Task: estimate the BEEF-vdW result for the (100) surface of triclinic Au3Ge2 (P-1) (film 4.9 angstroms in thickness) (remark: doubtful: it includes the strain energy of another functional's geometry).
Answer: surface energy 0.46 J/m2

Task: estimate the HSE06 result for TlBr (P63/mmc).
Answer: calculated smallest direct gap 2.956 eV
In the lab, TlBr (Pm-3m) shows a smallest direct gap of 3.02 eV.

Q: What does TASK give for the (001) surface of cubic Na3NbSe4 (I-43m) (film 18.4 angstroms in thickness)?
A: The ionization potential is 6.12 eV.

Task: estimate the HSE06 result for tetragonal SrIrBN (P4/nmm).
Answer: density of states within about 0.2 eV of the Fermi level 0.273 states/eV per atom

Task: estimate the r²SCAN result for the (100) surface of monoclinic Pt6Ni5Al (C2/m) (film 6.5 angstroms in thickness).
Answer: magnetic moment 0.52 μB/atom

Q: What does r²SCAN give for C replacing N (next to 4 Ti and 2 W) in tetragonal Ti2W2N3 (I4/mmm) (1/15 substitution)?
A: The lattice constant a is 4.244 Å, the lattice constant c is 8.320 Å, the mean distance from the doped site to its 6 nearest neighbours is 2.095 Å and the change in volume per atom is 0.359 %.

Q: What does LDA give for Rh replacing Sn in cassiterite (SnO2) (1/16 substitution) (remark: doubtful: it includes the strain energy of another functional's geometry)?
A: The substitution energy is 3.52 eV.

Q: What does PBEsol+DMFT give for hexagonal Y3NiGa3Si2 (P-62m)?
A: The largest lasting moment of a d shell in the paramagnet is 0.093 μB, the largest instantaneous moment of a d shell is 1.018 μB and the mass enhancement of the quasiparticles is 1.087.

Task: estimate the r²SCAN result for a neutral Si vacancy (site 4 of 7) in monoclinic GeSi7C7Sn (Cm) (48-atom supercell, referenced to the pure elements).
Answer: formation energy 1.29 eV

Q: What does PBEsol+DMFT give for the (11-20) surface of trigonal Cr2SbTe6 (P-31m) (film 10.5 angstroms in thickness) (remark: not the ground state)?
A: The largest lasting moment of a d shell in the paramagnet is 3.053 μB and the largest instantaneous moment of a d shell is 3.368 μB.

Q: What does GGA-PBEsol give for Ag replacing Ni (12-fold site) in monoclinic Ca3Ni7B2 (C2/m) (1/21 substitution)?
A: The substitution energy is 1.04 eV.

Task: estimate the HSE06 result for orthorhombic Sc2Pd2Ge3 (Cmcm).
Answer: density of states within about 0.4 eV of the Fermi level 0.361 states/eV per atom

Task: estimate the HSE12 result for the (001) surface of BaZnCl4 (Pbcn) (6.8 Å film).
Answer: electron affinity 2.44 eV

Q: What does r²SCAN give for Ta2Mo4RuIr (Pmmm)?
A: The formation energy is -0.15 eV/atom.

Q: What does GGA-PBEsol give for the (010) surface of monoclinic RbHS (P2_1/m) (film 15.1 angstroms in thickness)?
A: The surface energy is 0.20 J/m2.

Task: estimate the r2SCAN+SOC result for a neutral Mg vacancy (12-fold site) in hexagonal SrMg6Au4 (P-6m2) (33 atoms/cell).
Answer: density of states within about 0.4 eV of the Fermi level 0.394 states/eV per atom